- the reaction Hf(CH3O)(MeCp)2(NH)* → Hf(MeCp)2(NH)* + CH3O* on Hf/N-terminated HfN(100): harmonic transition-state theory on RPBE//rev-vdW-DF2 (remark: an adsorbate's ring lies on the surface, and has nearly left its metal; the barrier may be too low, as DFT didn't follow the whole path) log10 of the backward rate constant in s⁻¹ (300 °C, per site at unit coverages) 3.8
- reaction Cu(hfac)(cod)* + O* → Cu(cod)* + CF3C(O)2CHC(CF3)O* on Cu(111), cod: 1,5-cyclooctadiene, hfac: hexafluoroacetylacetonate: harmonic transition-state theory on optB88-vdW//rev-vdW-DF2 (remark: the same calculation in rev-vdW-DF2 missed its lab check on barriers; the saddle is only one stage's, and another may be higher; DFT didn't follow the whole path) log10 of the backward rate constant in s⁻¹ (300 °C, per site at unit coverages) 13.1
- the reaction SiH3Cl* → SiH3* + Cl* on Si-terminated TaSi2(10-12) precovered with 7.9 CH3 per nm², 1.53 nm² cell: harmonic transition-state theory on RPBE//rev-vdW-DF2 (remark: the surface itself rearranges; the layer has a lower arrangement that the search missed; the barrier may be far too high, as the path may not begin at the reactant's lowest pose; the saddle has no imaginary mode on a rigid slab; further bonds break past the saddle) log10 of the backward rate constant in s⁻¹ (300 °C, per site at unit coverages) -1.5
- reaction Ni(CH3CH(CH3)NCHCHNC(CH3)CH3)(iPr-dad)* → Ni(iPr-dad)* + CH3CH(CH3)NCHCHNC(CH3)CH3* on Ni(111), iPr-dad: 1,4-diisopropyl-1,4-diazabutadiene: harmonic transition-state theory on rev-vdW-DF2 (remark: this method missed its lab check on barriers; the saddle has no imaginary mode on a rigid slab; close to its periodic image, so may depend on the cell's size) log10 of the backward rate constant in s⁻¹ (300 °C, per site at unit coverages) 1.2
- dissociation of adsorbed SiHCl$_3$ into adsorbed SiCl$_3$ and H on the F-covered, Si-terminated Mo$_3$Si(110) surface (14.8 F nm⁻²), surface cell area 1.35 nm²: harmonic transition-state theory on rev-vdW-DF2 (remark: this method missed its lab check on clean surfaces' barriers; the surface itself rearranges; the layer rearranges into a higher form than its reference, and a lower one may exist; the layer rearranges into a lower form than its reference; the layer has a lower arrangement that the search missed; counts from the reactant's rearranged layer; the top may be too high, as its layer is in a higher form than the reactant's; may include a further rebuilding of the surface; the barrier may be too low, as DFT didn't follow the whole path) log10 of the backward rate constant in s⁻¹ (300 °C, per site at unit coverages) 0.5
- reaction SiH$_3$CH$_3$* → CH$_3$* + SiH$_3$* on Co/Si-terminated CoSi(100) precovered with 1.3 iPr-amd per nm², 1.56 nm² cell, iPr-amd: N,N'-diisopropylacetamidinate: harmonic transition-state theory on RPBE//rev-vdW-DF2 (remark: the barrier may be too high, as the path starts above the reactants' lowest state) log10 of the backward rate constant in s⁻¹ (300 °C, per site at unit coverages) 1.5, log10 of the reaction probability per collision from the gas (300 °C, if the layer doesn't block it) -15.1
- AlH(CH$_3$)$_2$* → AlH(CH$_3$)* + CH$_3$* step on Al-terminated Al$_3$Ta(110) already holding 8.6 CH$_3$O* per nm², surface cell area 1.4 nm²: harmonic transition-state theory on r²SCAN+rVV10//rev-vdW-DF2 (remark: the same calculation in rev-vdW-DF2 missed its lab check on clean surfaces' barriers; the surface itself rearranges; the layer rearranges into a lower form than its reference; an adsorbed state may be short-lived; the layer rearranges into a higher form than its reference, and a lower one may exist; the layer has a lower arrangement that the search missed; only an estimate, as no saddle converged) log10 of the backward rate constant in s⁻¹ (300 °C, per site at unit coverages) 3.5
- reaction Ni(EtCp)2* → Ni(cyclo[C(CHCH3)CHCHCHCH])(EtCp)* + H* on Al-terminated NiAl(100): harmonic transition-state theory on RPBE//rev-vdW-DF2 (remark: a bond is so stretched that an adsorbate may be little more than its pieces) log10 of the backward rate constant in s⁻¹ (300 °C, per site at unit coverages) -14.9
- the reaction HCOOH* → COOH* + H* on Mo(110) precovered with 2.3 acac per nm², 1.75 nm² cell, acac: acetylacetonate: harmonic transition-state theory on RPBE//rev-vdW-DF2 (remark: the layer has a lower arrangement that the search missed; the saddle is mainly another motion than the bond's breaking) log10 of the backward rate constant in s⁻¹ (300 °C, per site at unit coverages) 6.8
- step HCOOH* → HCOO* + H* on p-cymene-precovered Ru(10$\bar{1}$5) (0.6 p-cymene/nm²), 1.69 nm² cell, cymene: p-cymene: harmonic transition-state theory on RPBE//rev-vdW-DF2 (remark: the search may have missed a lower arrangement of the layer) log10 of the backward rate constant in s⁻¹ (300 °C, per site at unit coverages) -3.5
- reaction Ir(C2H4)2(acac)* → Ir(CH3C(O)CHC(CH2)O)(C2H4)2* + H* on Ir(100), acac: acetylacetonate: harmonic transition-state theory on optB88-vdW//rev-vdW-DF2 (remark: the same calculation in rev-vdW-DF2 missed its lab check on barriers; a bond is so stretched that an adsorbate may be little more than its pieces; it probably has a faster way to split) log10 of the backward rate constant in s⁻¹ (300 °C, per site at unit coverages) -1.2
- SiH$_2$I$_2$* → SiHI$_2$* + H* on I-precovered, Si-terminated tetragonal WSi$_2$(112) (5.6 I/nm²), surface cell area 1.24 nm²: harmonic transition-state theory on rev-vdW-DF2 (remark: this method missed its lab check on clean surfaces' barriers; the surface itself rearranges; the layer rearranges into a higher form than its reference, and a lower one may exist; the layer has a lower arrangement that the search missed; the barrier may be too high, as the path starts above the reactants' lowest state; may include a further rebuilding of the surface; a lower path, on which other bonds change too, may exist) log10 of the backward rate constant in s⁻¹ (300 °C, per site at unit coverages) -4.7
- reaction RhCp(CO)2* + H* → Rh(CO)2* + CpH* on Rh(100): harmonic transition-state theory on r²SCAN+rVV10//rev-vdW-DF2 (remark: the same calculation in rev-vdW-DF2 missed its lab check on barriers; the saddle is only one stage's, and another may be higher; DFT didn't follow the whole path) log10 of the backward rate constant in s⁻¹ (300 °C, per site at unit coverages) 3.7
- SiH$_3$Cl* → SiH$_2$Cl* + H* on NiSi(111) (Ni/Si-terminated) with 1.9 nm⁻² of preadsorbed N,N'-dimethylacetamidinate, 1.54 nm² cell, Me-amd: N,N'-dimethylacetamidinate: harmonic transition-state theory on RPBE//rev-vdW-DF2 (remark: the layer rearranges into a higher form than its reference, and a lower one may exist; the search may have missed a lower arrangement of the layer; the barrier may be too low, as DFT didn't follow the whole path; getting through the layer probably has a higher barrier) log10 of the backward rate constant in s⁻¹ (300 °C, per site at unit coverages) 0.3, log10 of the reaction probability per collision from the gas (300 °C, if the layer doesn't block it) -4.4
- surface reaction CH$_2$C(CH)NH$_2$* → CH$_2$C(CH)NH* + H* over θ-CuAl$_2$(101) (Al/Cu termination): harmonic transition-state theory on RPBE//rev-vdW-DF2 (remark: a pose that displaces a surface atom is lower) log10 of the backward rate constant in s⁻¹ (300 °C, per site at unit coverages) 2.0
- reaction SiH3CH3* → CH3* + SiH3* on Ru/Si-terminated CsCl-type RuSi(110) precovered with 6.2 CO per nm², surface cell area 0.97 nm²: harmonic transition-state theory on RPBE//rev-vdW-DF2 (remark: the surface itself rearranges) log10 of the backward rate constant in s⁻¹ (300 °C, per site at unit coverages) 0.4, log10 of the reaction probability per collision from the gas (300 °C, if the layer doesn't block it) -20.1
- the reaction Co(CO)2(NO)* → Co(CO)(NO)* + CO* on Al/Co-terminated CoAl(110): harmonic transition-state theory on optB88-vdW//rev-vdW-DF2 (remark: the same calculation in rev-vdW-DF2 missed its lab check on barriers; a ligand is bound by another atom than usual) log10 of the backward rate constant in s⁻¹ (300 °C, per site at unit coverages) 7.1
- the reaction SiH2I2* → SiHI2* + H* on Si-terminated NbSi2(10-12) precovered with 7.8 CH3O per nm², 1.53 nm² cell: harmonic transition-state theory on rev-vdW-DF2 (remark: this method missed its lab check on clean surfaces' barriers; the surface itself rearranges; includes a transfer of charge that depends on the cell, and is probably overstated; the barrier may be too high, as the path starts above the reactants' lowest state; the layer rearranges into a higher form than its reference, and a lower one may exist; the barrier may be too low, as DFT didn't follow the whole path) log10 of the backward rate constant in s⁻¹ (300 °C, per site at unit coverages) 3.7
- reaction Ti(CH2)(CH3)Cp2* → Ti(CH3)Cp2* + CH2* on Si/Ti-terminated Ti5Si3(0001): harmonic transition-state theory on optB88-vdW//rev-vdW-DF2 (remark: the same calculation in rev-vdW-DF2 missed its lab check on barriers; the program warned about an electronic state; an adsorbate's ring lies on the surface, and has nearly left its metal; the barrier may be far too high, as the path may not begin at the reactant's lowest pose) log10 of the backward rate constant in s⁻¹ (300 °C, per site at unit coverages) -11.8
- HCN* → CH* + N* on the Sc/Si-terminated ScSi(010) surface (lattice constants c < a < b): harmonic transition-state theory on optB88-vdW//rev-vdW-DF2 (remark: the same calculation in rev-vdW-DF2 missed its lab check on barriers; a lower minimum than the products' lies just after the saddle) log10 of the backward rate constant in s⁻¹ (300 °C, per site at unit coverages) 3.3
- Ru(cyclo[CH$_2$CHCHCHCHCH])(CO)$_3$* dissociation to Ru(CO)$_3$* + cyclo[CH$_2$CHCHCHCHCH]* over the Al/Ru-terminated (110) facet of RuAl: harmonic transition-state theory on rev-vdW-DF2 (remark: this method missed its lab check on barriers; an earlier saddle may be higher) log10 of the backward rate constant in s⁻¹ (300 °C, per site at unit coverages) 5.5
- SiH$_2$I$_2$* → SiHI$_2$* + H* on the Ni-terminated (100) surface of δ-Ni$_2$Si (b < a < c setting) with 2.9 CH$_2$CHCH$_2$/nm² preadsorbed, surface cell area 1.05 nm²: harmonic transition-state theory on r²SCAN+rVV10//rev-vdW-DF2 (remark: the same calculation in rev-vdW-DF2 missed its lab check on clean surfaces' barriers; the layer rearranges into a higher form than its reference, and a lower one may exist) log10 of the backward rate constant in s⁻¹ (300 °C, per site at unit coverages) 8.0, log10 of the reaction probability per collision from the gas (300 °C, if the layer doesn't block it) 0.0
- reaction Ti(CH$_3$)Cl$_3$* + SiCl$_3$* → Ti(CH$_3$)Cl$_2$* + SiCl$_4$* on Si-terminated C49-TiSi$_2$(021) (axes a < c < b): harmonic transition-state theory on r²SCAN+rVV10//rev-vdW-DF2 (remark: the same calculation in rev-vdW-DF2 missed its lab check on barriers; the surface itself rearranges; the path may rise further; only an estimate, as no saddle converged; further bonds break past the saddle) log10 of the backward rate constant in s⁻¹ (300 °C, per site at unit coverages) 9.7
- the reaction SiI3N(CH3)2* → SiI2N(CH3)2* + I* on Mo/Si-terminated tetragonal MoSi2(110): harmonic transition-state theory on rev-vdW-DF2 (remark: this method missed its lab check on barriers; an adsorbate has partly split; only an estimate, as no saddle converged; further bonds break past the saddle) log10 of the backward rate constant in s⁻¹ (300 °C, per site at unit coverages) 1.1
- reaction AlH(CH3)2* → AlH(CH3)* + CH3* on Al-terminated γ-TiAl(110) precovered with 17.5 Al per nm², surface cell area 1.37 nm²: harmonic transition-state theory on r²SCAN+rVV10//rev-vdW-DF2 (remark: the same calculation in rev-vdW-DF2 missed its lab check on clean surfaces' barriers; the barrier may be far too high, as the top wasn't joined to the reactant; no saddle, as the path falls straight to the products; the slab's lower magnetic state isn't used) log10 of the backward rate constant in s⁻¹ (300 °C, per site at unit coverages) 9.1, log10 of the reaction probability per collision from the gas (300 °C) 0.0
- SiH$_3$Cl* ⟶ SiH$_3$* + Cl* on a 3.4 nm⁻² EtCp-precovered, Si-terminated CoSi$_2$(111) surface, surface cell area 1.49 nm²: harmonic transition-state theory on RPBE//rev-vdW-DF2 (remark: the layer rearranges into a lower form than its reference; the surface itself rearranges; the layer has a lower arrangement that the search missed; no saddle, and the path may rise further) log10 of the backward rate constant in s⁻¹ (300 °C, per site at unit coverages) -12.9
- the reaction Ni(tmeda)Cl* + AlH(CH3)2Cl* → Ni(tmeda)(CH3)Cl* + AlH(CH3)Cl* on Al-terminated Ni2Al3(10-11), tmeda: tetramethylethylenediamine: harmonic transition-state theory on optB88-vdW//rev-vdW-DF2 (remark: the same calculation in rev-vdW-DF2 missed its lab check on barriers; a bond is so stretched that an adsorbate may be little more than its pieces; the barrier may be far too high, as the path may not begin at the reactant's lowest pose) log10 of the backward rate constant in s⁻¹ (300 °C, per site at unit coverages) 0.0
- reaction C2* → 2 C* on Si-terminated HfSi(210) (axes b < c < a): harmonic transition-state theory on optB88-vdW//rev-vdW-DF2 (remark: the same calculation in rev-vdW-DF2 missed its lab check on barriers; the surface itself rearranges; the saddle has no imaginary mode on a rigid slab) log10 of the backward rate constant in s⁻¹ (300 °C, per site at unit coverages) 6.1